Computed values

trigonal AlCaF₆Na (P3̄1c, no. 163); r²SCAN; bulk elastic modulus 71 GPa
orthorhombic CaO₄₀Sn₁₆Zn₇ (Fmm2, no. 42); r2SCANh; calculated fundamental gap including spin–orbit effects 2.68 eV; ρ 6.02 g/cm³; energy above the lowest-energy combination of other phases 91 meV per atom
LaAuI (P-3m1); HSE; calculated band-gap energy 0.00 eV
monoclinic BaGa₄Se₇ (Pc, no. 7); HSE; calculated minimum direct band gap 2.57 eV; calculated fundamental gap including spin–orbit effects 2.47 eV [observed: band gap 2.64 eV]
hexagonal S₂ScTl (P6₃/mmc, no. 194); r²SCAN; bulk elastic modulus 56 GPa
orthorhombic Ag₂Se₃Sn (Cmc2₁, no. 36), (100) facet; r²SCAN; valence band maximum below the vacuum level 5.49 eV
Ba4O3H2 (Cmce); r²SCAN; elongation of the equilibrium crystal shape 1.1; flatness of the Wulff construction 1.072; relative area of the most exposed facet family in the Wulff construction 33 %; Wulff-averaged surface energy 0.48 J/m²; formation energy E_f of 5 nm NPs -1.938 eV atom⁻¹; Wulff crystal sphericity 0.92
monoclinic F₅SrTb (C2/c, no. 15); r²SCAN; ρ 5.92 g/cm³; energy above the lowest-energy combination of other phases 20 meV per atom
Ta4AlGe (I422), (211) surface; r²SCAN; E_surf 2.44 J/m²
NaErP2S6 (P-31c); r2SCAN+rVV10 (remark: 4f moments left out); net magnetization 0.00 μB/atom
rhombohedral BiLuO₃ (R3c, no. 161); r²SCAN; formation energy -2.53 eV atom⁻¹
monoclinic Ba₂N₅W₂ (P2₁/c, no. 14); r²SCAN; formation energy -0.90 eV atom⁻¹
orthorhombic B₂FeMn (Amm2, no. 38); r²SCAN; volume 8.3 Å³/atom
trigonal Bi₂Ca₄O₉ (P3̄c1, no. 165); r2SCAN+rVV10; net magnetization 0.00 μB/atom
monoclinic Cd₂HgS₃ (Cc, no. 9), neutral S vacancy (V_S), S-rich chemical potentials; r2SCAN+rVV10; defect formation energy 1.94 eV
orthorhombic DyMnOs (Imma, no. 74); r²SCAN; volume 17.9 Å³/atom
melilite-type Ba₂Ge₂MgO₇, (101) facet; r²SCAN; r2SCAN E_ads(H₂, molecular) -0.17 eV
orthorhombic In₂LaPd (Cmcm, no. 63); DFT-LDA; ρ 8.84 g/cm³; energy above the lowest-energy combination of other phases -4 meV per atom; DOS(E_F) 0.85 per eV per atom
cubic C₄HfZr₃ (Pm3̄m, no. 221); GGA-PBEsol; bulk elastic modulus 240 GPa
KGdCuO3 (C2/m), element: Cu; PBEsol+U+V; mean Hubbard parameter U from linear-response calculations 9.67 eV; average intersite interaction V with the ligands from linear-response theory 0.97 eV; d character of the VBM (PBEsol+U+V) 6 %
tetragonal Au₄La (I4/mmm, no. 139), (110) facet; r²SCAN; E_surf 0.82 J/m²
tetragonal GaO₄V (I4̄, no. 82); r²SCAN; modulus of elasticity in shear 10 GPa; modulus of elasticity 22 GPa
rhombohedral AlMn₂Pd₄Sn (R3̄m, no. 166); r²SCAN; minimum swap energy ΔE_swap over pairs of unlike atoms 0.04 eV
HfNb2Mo (Immm), (103) surface; r²SCAN; E_surf 2.48 J/m²
rhombohedral AgSbTe₂ (R3̄m, no. 166); GGA-PBEsol; net magnetization 0.00 μB/atom
Heusler Co₂GaMn (Fm3̄m, no. 225), (110) facet; RPBE (remark: on (110), S next to Co and Mn, H to Mn); DFT-RPBE H₂S dissociation barrier relative to the adsorbed molecule 0.18 eV; RPBE transition-state energy for H₂S dissociation -0.56 eV
rhombohedral AsLiTl₂ (R3m, no. 160); r²SCAN; net magnetization 0.00 μB/atom
tetragonal AlHf₄In₅ (P4/m, no. 83), (100) facet; r2SCAN+rVV10; E_surf 1.67 J/m²
ZnSiN2 (Pmc21); HSE; calculated band-gap energy 4.21 eV
tetragonal SiVZr (P4/nmm, no. 129); GGA-PBEsol; net magnetization 0.00 μB/atom
tetragonal Cd₂CuInS₄ (I4̄, no. 82); an optimally tuned hybrid (PBE-based, with a spin-orbit correction); calculated E_g,dir − E_g,fund (OT hybrid functional) 0.00 eV
tetragonal Co₄Sc₅Zr (P4/mmm, no. 123); r²SCAN; modulus of elasticity in shear 54 GPa; modulus of elasticity 135 GPa